Computed values

LAK on r²SCAN geometries predicts that an O atom (bonded to 2 Ga and 1 Zn; 3.73 Å from the defect) at an O vacancy with one H 2.5 Å away (charge -1; as H on metal; the missing O was bonded to 2 Ga and 2 Zn; the metals nearest to the vacant site are Zn at 1.6 Å, Ga at 2.1 Å, Ga at 2.2 Å, Zn at 2.4 Å and Ga at 3.6 Å) in amorphous Ga-Zn oxide (Ga:Zn = 2:1) (remark: such values missed their lab check; a learned potential made the glass; metals trap two of the electrons; the sign means little, as η is near 1) has a quadrupole coupling C_Q of ¹⁷O of -4.22 MHz.

DFT (r2SCAN) gives an O atom (bonded to 3 In and 1 Zn; 2.71 Å from the defect) at an O vacancy with one H 3.4 Å away (charge -1; as H on metal; the missing O was bonded to 2 In, 1 Ga and 1 Zn; the metals nearest to the vacant site are In at 1.5 Å, In at 1.8 Å, In at 2.6 Å, In at 2.8 Å and Ga at 3.4 Å) in amorphous InGaZnO_x (In/Ga/Zn molar ratio 2/3/1) (remark: such values missed their lab check; a learned potential made the glass; metals trap two of the electrons, and in HSE06 such forms are almost never as stable as charge +1) a quadrupole coupling C_Q of ¹⁷O of -2.38 MHz and a field-gradient asymmetry η of 0.17.